First-principles data

compound	space group	functional	remark	highest optical phonon frequency at Γ [cm-1]
Ta3GeSi5	C2, monoclinic	SevenNet-l3i5 (machine-learned potential)	without LO-TO splitting	375